{"compound": "Mn3FeAl4", "space_group": "P4/mmm", "method": "PBEsol+DMFT at 600 K with a fixed double counting", "percentage of magnetic-ion-derived states at the poorer edge of the DMFT gap E_g, reported as 0 if E_g is zero or set by a wide band [%]": 0.00}